DFT results

We ran PBEsol on r²SCAN+rVV10 geometries on a t-Hf0.5Zr0.5O2 (101) slab in vacuum (P42/nmc, 6 cation layers) (indexed on a 3.6 × 3.6 × 5.2 Å cell, Hf and Zr in alternate planes, with 2 H2O taken up on each face, doped with 1 La for Hf and 1 interstitial H per 45 Å² cell, dopants in the outermost cation layer at the face with the higher vacuum level before doping) (remark: the same calculation in r2SCAN+rVV10 missed its lab check) and found that its dopant segregation energy (mid-film reference, negative when segregation is favored) is -1.613 eV per La.